Simulation summary

| formula | symmetry | case | theory | remark | result | experimental value |
|---|---|---|---|---|---|---|
| α-sodium ferrite | R3̄m | - | SCAN | not the ground state | maximum site-projected spin moment 4.132 μ_B | NaFeO2 (β, Pna21): ordered moment 4.2 μB (for Fe, 290 K) |
| SnZr₃SSe₇ | P3m1 | - | PET-OMat-S+D3(BJ) (machine-learned potential) | - | bulk modulus B 38 GPa | - |
| Sc₃TiN₄ | Pm3̄m | +2% [111] uniaxial strain | GGA-PBEsol | doubtful | density of electronic states g(E) within roughly 0.2 eV on either side of the Fermi level 0.163 states/eV per atom | - |
| Ga₂InB₃As₆ | P3m1 | at the lattice parameters of Ga₂InB₃P₆ | rev-vdW-DF2 | - | calculated electronic band gap 0.0 eV | - |
| monoclinic aluminum orthoniobate | - | - | HSE06@PBE | - | calculated electronic band gap 5.7 eV | - |
| Ga₄Al₂P₅Sb | Cm | - | GFN1-xTB (tight binding) | - | average volume per atom 23 Å³ per atom | - |
| CsCa₄AsO₃ | P6̄m2 | - | revTPSS | - | reciprocal of the direction-averaged inverse hole effective mass 2.021 mₑ | - |
| MnFe₄Pt₂Ni₃ | Pm | - | GGA-PBEsol | - | calculated electronic band gap 0.0 eV | - |
| tetragonal strontium disilicide | - | -1.2% [001] uniaxial strain | MS2 | - | density of electronic states g(E) within roughly 0.2 eV on either side of the Fermi level 0.282 states/eV per atom | - |
| platinum (Pt) | - | - | LAK | - | density of states at the Fermi level 2.068 states/eV per atom; mean magnitude of the group velocity on the Fermi surface 3.785 10⁵ m/s; G_VRH 34.71 GPa; modulus of elasticity (Hill average) 98.63 GPa; elastic stiffness coefficient c11 248.9 GPa; elastic stiffness coefficient c12 187.4 GPa | shear modulus 64 GPa (approximate, sample dependent), Young's modulus 170 GPa (fcc, 293 K), C11 347 GPa (fcc), C12 250.7 GPa (single crystal, 300 K) |
| FeCoB | Amm2 | -1.5% [100] uniaxial strain | GGA-PBE | - | total magnetic moment per atom 0.9 μB/atom | - |
| TiWMo2S8 | P3m1 | - | PBE+D3(BJ) | - | ΔEf -1.0 eV/atom | - |